Calculated properties

| crystal | system | theory | remark | shortest cell edge in the pseudocubic setting [Å] | intermediate edge length of the pseudocubic cell [Å] | longest cell edge in the pseudocubic setting [Å] |
|---|---|---|---|---|---|---|
| m-ZrO2 (P21/c) | epitaxial constraint: polar phase (001), biaxial strain -2%, orientation chosen by lowest energy for this phase | LDA | not checked against measurements | 4.916 | 5.109 | 5.320 |